DFT results

formula & space group & system & functional & remark & result \\
\hline
SnO2 (tetragonal, P42/mnm) with 2.08% Si occupancy of the Sn site (5.7×10²⁰ cm⁻³) & - & periodic charge-neutral doping, pristine r2SCAN lattice constants, SOC not included & LAK on r2SCAN geometries & not checked against measurements & scattering potential of the dopant for conduction electrons (product of cell volume and r.m.s. matrix element, wave vector change 0.57 Å⁻¹, 1.07 eV from the band edge) 41 eV Å³ \\
β-Si3N4(0001) with 6.0 NH2 and 6.0 NH per nm² & - & band of the antisymmetric Si-N stretch of N bonded to Hf and two Si (one mode per cell) at the reacting site after the step N-HfCl3* + NH3 → N-HfCl2(NH2)* + HCl (earlier: HfCl4 binds at N-H and loses Cl as HCl), 1.5 nm² cell & r2SCAN+rVV10 & such values missed their lab check in r2SCAN+rVV10; the product may have lower forms & wave number (harmonic) 1065 cm^-1; harmonic vibrational frequency upon H-to-D isotopic substitution 1064 cm^-1 \\
clean W(110) & - & tricarbonyl(trimethylenemethane)ruthenium adsorbed on a full inhibitor layer of butanal (bound by butanal → C4H7O* + ½ H2; 4.0 per nm²), 10 Pa gas pressure, 1.48 nm² cell & transition-state theory on rev-vdW-DF2//r2SCAN+rVV10 & not checked against measurements; with estimated vibrations & log₁₀ of the equilibrium fractional surface coverage of the undissociated molecule at 250 °C, reactions excluded -11.4 \\
a single Rh adatom on Rh(111) with Pt in a quarter of its top layer & - & - & transition-state theory on r2SCAN+rVV10 with PBEsol's prefactor & not checked against measurements; functionals disagree on its spin; the slab's magnetism may be an artefact; the added element's arrangement is assumed & single-path hopping rate in the most favorable direction at 25 °C 2.8e+08 s⁻¹; single-path hopping rate in the most favorable direction at 100 °C 1.7e+09 s⁻¹; single-path hopping rate in the most favorable direction at 250 °C 1.3e+10 s⁻¹; single-path hopping rate in the most favorable direction at 400 °C 3.9e+10 s⁻¹ \\
the reaction CH3OH* → CH3O* + H* on Co/Si-terminated CoSi2(110) & - & - & rev-vdW-DF2 & not checked against measurements & ΔE_rxn (species adsorbed separately) -0.94 eV \\
gas-phase ligand-exchange reaction TiF4 + SiCl4 → TiClF3 + SiCl3F & - & - & CCSD(T)//ωB97X-D3(BJ) & not checked against measurements & enthalpy change of the reaction at 298 K -31.6 kJ/mol \\
amorphous InGaZnO4 with 6.9 OH groups/nm² & - & surface O atom (bonded to H and Ga, and to Ta of the adsorbate; donating an H bond to O; 0.5 Å below the adsorbate-free surface's top heavy atom) beside intact adsorbed Ta(NMe2)5, areal coverage of 0.86 per square nanometer & r2SCAN on r2SCAN+rVV10 geometries & one small patch, and a learned potential made the glass; the surface is metastable, as it has a lower form; at best metastable, as a reacted form is lower & ground-state Bader charge of O -1.28 e; O Bader charge (core-hole state, incl. hole charge) -0.88 e \\
an O vacancy in amorphous In-Ga-Zn oxide (In:Ga:Zn = 1:2:1) & - & 171-atom sample no. 3 & HSE06 + transition-state theory with r2SCAN prefactors & a learned potential made the glass; not checked against measurements; the highest saddle's energy is only estimated; corrected for the glass's own relaxation & Ea from an Arrhenius fit of the defect diffusivity over 100–400 °C, charge state +2 1.54 eV; log D0 (base 10, D0 in cm²/s) from the Arrhenius relation D = D0 exp(-Ea/kT), q = +2, 100 to 400 °C -1.9 \\
O vacancy with 2 N in place of 2 O beside it near the interface of amorphous Al2O3 on amorphous InGaZnO4 & - & within non-crystalline Al2O3, 1.2 Å from interface no. 1 & r2SCAN meta-GGA & one site in one model; shallow levels aren't counted; the defect moves or rebonds away from this site; includes a wider rearrangement of the stack & stable charge state at the a-InGaZnO4 VBM 4 e; stable charge state at the CBM of amorphous InGaZnO4 0.00 e \\
thermal ALD of Ni2Si on Ni-terminated δ-Ni2Si(100) (axes b < a < c) from Ni(Me-amd)2, then Si2H6 & - & doses: 10 Pa for 2 s then 100 Pa for 10 s, with 5 s purges, Me-amd: N,N'-dimethylacetamidinate & a mean-field microkinetic model on rev-vdW-DF2 (worse than guessing on published processes) & this model missed its lab check; growth from the precursor alone may be false; the precursor already loosens a ligand as it lands; the model has no sink for the precursor's carbon, so any that stays limits growth; saturation is unsure, as dense layers rebuild the surface; by-products leave only because the model's crowding weakens their binding; unlimited, CVD-like growth from an endless supply of gas, with solid C favoured; the cycles swing, perhaps falsely, and their mean is taken & net Ni growth per cycle at 100 °C 1000 atoms/nm²; net Si growth per cycle at 100 °C 670 atoms/nm² \\
reaction cyclo[C(CHC)CHCHCHCH]* → CHCHCHC(CH)CHC* on Ru(0001) precovered with 2.0 CN per nm² & - & supercell area of 1.02 nm² & r2SCAN+rVV10//rev-vdW-DF2 & not checked against measurements & ΔE_rxn (species adsorbed separately) 0.41 eV \\
zinc blende ZnO with Li on 4.17% of the cation sites and Ga on 4.17% of the cation sites & - & stress-free, one quasi-random Zn44Li2Ga2O48 cell & HSE06 on r2SCAN+rVV10 geometries & this method missed its lab check & calculated bandgap (counting any defect levels) 2.29 eV \\
a-In–Ga–Zn–O with cation ratio In:Ga:Zn = 4:2:3 & - & O atom (bonded to 1 In, 1 Ga and 2 Zn; 3.83 Å from the defect) at interstitial H (charge +1; as a hydroxyl; nearest metals Zn at 2.4 Å, In at 2.5 Å, Zn at 2.5 Å, In at 2.6 Å and In at 2.6 Å) & LAK on r2SCAN geometries & such values missed their lab check; a learned potential made the glass; the sign means little, as η is near 1 & electric quadrupole coupling constant C_Q of the O-17 nucleus -2.06 MHz \\
NiSi deposition via Ni(PF3)4(g) + SiH4(g) → NiSi(s) + 4 PF3(g) + 2 H2(g) & - & - & ωB97M(2) with measured sublimation enthalpies and rev-vdW-DF2's formation energy of the solid & the same calculation in ωB97M-V missed its lab check & ΔH_rxn(298 K) 2.54 eV \\
bare a-HfO2 & - & HfCl4 adsorbed on a full inhibitor layer of (dimethylamino)trimethylsilane (bound by SiMe3(NMe2) → SiC3H9* + C2H6N*; 0.8 per nm²), 10 Pa gas pressure, 1.19 nm² cell & transition-state theory on rev-vdW-DF2//r2SCAN+rVV10 & not checked against measurements; one patch of a glass that a learned potential made; with estimated vibrations & log₁₀ of the equilibrium fractional surface coverage of the undissociated molecule at 250 °C, reactions excluded 0.0 \\
hydroxylated tetragonal SrTiO3(001), SrO-ended, with 3.3 OH that bridge two Sr and 3.3 lattice OH per nm² & - & etch step *Sr + *OH + HCl(g) → *Sr-Cl + H2O(g) (HCl turning OH into H2O, with its Cl going to Sr), 1.21 nm² supercell & r2SCAN+rVV10 & not checked against measurements; a better way to the gas may need less; the surface is metastable, as it has a lower form & energy to desorb the gaseous product 1.23 eV \\
monoclinic ZrO2 & P2_1/c, monoclinic & Mg_Zr defect, q = -2, defect density 1×10²⁰ cm⁻³, without phonon-carrier scattering, orientational average & HSE06 (partly with r2SCAN force constants) + T-matrix and Boltzmann transport & the same calculation in r2SCAN missed its lab check on dopants that give free carriers; the defect's scattering is probably a little low; the host's anharmonic force constants fit less well than usual & reduction in lattice thermal conductivity at room temperature 14 %; defect-induced thermal resistivity at room temperature 15 m K/kW \\
amorphous HfO2 between W(110) electrodes & - & model's 2 W atoms bonded to ten W, one Hf and one O in the electrode in a stack & PBEsol on r2SCAN geometries & atoms' shifts narrowly missed their lab check; one small model of the interface; the stack has a lower, rebuilt form & average initial-state W 4f core-electron binding energy shift (ΔCEBE) from the mean line in the electrode interior 0.01 eV; minimum initial-state ΔEB(W 4f) relative to the mean EB inside the electrode -0.20 eV; W 4f ΔBE (initial state, max) vs. the electrode-interior average 0.22 eV \\
silyl-transfer reaction Rh(CH2CHCH2)3 + Si2H6 → Rh(CH2CHCH2)2(SiH3) + SiH3CH2CHCH2 in the gas phase & - & - & transition-state theory with Eckart tunneling on PBE0-D3(BJ)//ωB97X-D3(BJ) & not checked against measurements & base-10 logarithm of the limiting high-pressure rate constant k∞ in cm³ molecule⁻¹ s⁻¹ at 100 °C -21.0; base-10 logarithm of the limiting high-pressure rate constant k∞ in cm³ molecule⁻¹ s⁻¹ at 200 °C -19.8; base-10 logarithm of the limiting high-pressure rate constant k∞ in cm³ molecule⁻¹ s⁻¹ at 300 °C -19.0; base-10 logarithm of the limiting high-pressure rate constant k∞ in cm³ molecule⁻¹ s⁻¹ at 400 °C -18.4 \\
amorphous indium gallium zinc oxide (In:Ga:Zn = 2:3:1 in atomic ratio) with interstitial hydrogen & - & charge state -1, H forms a hydroxyl on an O with one Ga (1.90 Å) and two In neighbours (2.24, 2.57 Å), nearest other O 1.85 Å from H & r2SCAN meta-GGA & a learned potential made the glass; this method's wavenumbers just missed their lab check & O-H stretching mode frequency (harmonic) 3285 cm^-1; O-H bond length 0.989 Å; Bader charge on H 0.63 e \\
amorphous WO3 with 4.1 OH per nm² (a model of tungsten's native oxide) versus amorphous SiO2 with 4.1 OH per nm² & - & initial uptake of (cyclopentadienyl)trimethoxohafnium with no inhibitor, precursor at 10 Pa & transition-state theory on ωB97M-V//r2SCAN+rVV10 (no better than guessing on published processes) & r2SCAN+rVV10 missed its lab check on sticking probabilities; first steps on ideal surfaces, not a film's selectivity; one patch of a glass that a learned potential made; the slab has a lower form; this approach missed its lab check on selectivity; uptake on oxidised W may be too high & log10(rate on oxidised W / rate on SiO2) at 150 °C 0.0; log10(rate on oxidised W / rate on SiO2) at 250 °C 0.1; log10(rate on oxidised W / rate on SiO2) at 350 °C 1.0 \\
Al1 Ni1 & Pm-3m, cubic & C_i defect, most favorable position, C surrounded by 2 Ni and 4 Al atoms & r2SCAN meta-GGA & - & closest C-Ni contact 1.79 Å; closest C-Al contact 2.04 Å; distance between the C atom and the closest Ni site of the perfect lattice 1.43 Å \\
Cu & Fm-3m, cubic & F adatom on the (100) surface, stepped (9 -1 1) surface without reconstruction, 11.4 Å terraces, step edges parallel to [011], one F for every 7.6 Å of step, at the terrace center and 4-fold coordinated by terrace Cu & GGA-PBEsol & converged only to about 0.04 eV & change in work function (Φ − Φ_clean) 0.16 eV \\
gas-phase dissociative ionization e⁻ + Hdmpd → (CH3)2CCHC(CH2)2 + H⁺ + 2 e⁻ & - & parent molecule: 2,4-dimethyl-1,3-pentadiene & ωB97M-V//ωB97X-D3(BJ) & - & thermochemical threshold Eth(0 K) 17.21 eV \\
transition state of the gas-phase reaction MoOF4 + Si(OH)(NH2)3 → MoO(OSi(NH2)3)F3 + HF & - & singlet path; second reactant: a molecular model of a silanol on nitride; surface modeled: silicon nitride & ωB97X-D3(BJ) & - & forming H–F bond length 1.20 Å; BO_Mayer(H–F) of the forming bond 0.43 \\
zinc-blende GaP & F-43m & N on P's site next to interstitial H, in its lowest form at each charge & r2SCAN meta-GGA & not checked against measurements & E(0/-1) - E_VBM 1.53 eV; pressure dependence of the (0/-1) level above EV, d(ET − EV)/dP -75 meV/GPa; d[EC − ε(0/-1)]/dP 56 meV/GPa \\
gas-phase formation of the bare Ru⁺ ion via e⁻ + Ru(NH3) → Ru⁺ + NH3 + 2e⁻ & - & - & ωB97M-V//ωB97X-D3(BJ) & not checked against measurements; a ground state's spin is unsure; an atom's spin-orbit lowering may be too small & thermochemical threshold Eth(0 K) 7.29 eV \\
amorphous SiO2 with 4.1 OH/nm² & - & reaction [C2H3O2]* + Ru(PhEt)(Et-chd) → [C2H3O2]Ru(PhEt)* + Et-chd (Ru(PhEt)(Et-chd) = (1-ethyl-1,4-cyclohexadiene)(ethylbenzene)ruthenium) at a full inhibitor layer of acetic acid (bound by AcOH + OH* → C2H3O2* + H2O; 3.4 per nm²), less one molecule per cell,, 10 Pa gas pressure, 1.45 nm² cell & transition-state theory on rev-vdW-DF2//r2SCAN+rVV10 & not checked against measurements; crowded by its periodic images; from a constrained structure, not a true saddle; one patch of a glass that a learned potential made; the products lie above the transition state; the slab has a lower form; with estimated vibrations & base-10 logarithm of the unimolecular rate constant from the adsorbed state in s⁻¹ at 250 °C -11.6 \\
dissociative ionization of gaseous AlBr3(CO) to AlBr3⁺ + CO + 2e⁻ by electron impact & - & - & PBE0-D3(BJ)//ωB97X-D3(BJ) & not checked against measurements & thermochemical threshold Eth(0 K) 10.80 eV \\
bare Cu(111) vs. methylated a-SiO2 as a SiOCH model (2.8 nm⁻² Si-CH3, 1.4 nm⁻² OH) & - & initial uptake of RuO4 after the inhibitor benzenethiol (100 Pa; a layer with a one-molecule gap in each cell wherever it stays), precursor pressure at the surface 10 Pa & transition-state theory on rev-vdW-DF2//r2SCAN+rVV10 (no better than guessing on published processes) & this method missed its lab check on sticking probabilities; first steps on ideal surfaces, not a film's selectivity; one patch of a glass that a learned potential made; the slab may have a lower form; this approach missed its lab check on selectivity; uptake on Cu(111) is rough; uptake on SiOCH may be too low & log10 of the uptake rate ratio of Cu(111) to SiOCH at 150 °C 5.8; log10 of the uptake rate ratio of Cu(111) to SiOCH at 250 °C 4.8 \\
the aqueous cleavage of the Si-N bond of Si(NH2)3-N(CH3)SiH3 (a cluster model of SiCN) by HF with H3O⁺ & - & 3 further explicit waters, etchant at 1 mol/L, its parts already together, associative path & ωB97M-V/SMD//B3LYP-D4 & this method missed its lab check; probably overstates the barrier, as another protonated group would leave first; a lower path may exist; ωB97M-V's Si-N barriers are far below those from measured etch rates & gas-phase electronic term ΔE‡_gas of the Gibbs energy of activation at 25 °C 26.8 kJ/mol; solvation contribution to the Gibbs free energy of activation (implicit solvent, 25 °C) 25.7 kJ/mol; zero-point energy contribution to the Gibbs free energy of activation at 25 °C -7.7 kJ/mol; thermal enthalpy term in the activation free energy at 25 °C 1.0 kJ/mol; contribution of the entropy of activation to ΔG‡ at 25 °C (−TΔS‡) -3.8 kJ/mol \\
bare TiN(100) & - & surface Ti atom (bonded to 5 N, and to C of the adsorbate; level with the adsorbate-free surface's top heavy atom; one of 2 alike) beside intact adsorbed hexafluorobutadiene, coverage 0.86 per nm² & r2SCAN on r2SCAN+rVV10 geometries & partly dissociated, with a bond stretched by over 18%; at best metastable, as a reacted form is lower & ground-state Bader charge of Ti 1.89 e; Ti Bader charge (core-hole state, incl. hole charge) 1.51 e \\